DFT results

According to HSE06 ΔSCF on r2SCAN+rVV10 geometries, a surface Ge atom (bonded to 3 Ge, and to N of the adsorbate; 0.5 Å below the adsorbate-free surface's top heavy atom; one of 2 alike) beside intact adsorbed Sn(NMe2)4 on bare Ge(100), with buckled dimers (p(2×2)) (coverage 0.78 per nm²) (remark: its lab check passed, but had no case like this; a 3p hole stands in for the 3d one; at best metastable, as a reacted form is lower) has a Ge 3d5/2 binding energy (referenced to the vacuum level of the adsorbate-free surface, calibrated to one measured line) of 34.25 eV and a germanium 3d5/2 core-electron binding energy shift (ΔCEBE) from the same level in the substrate of 0.43 eV.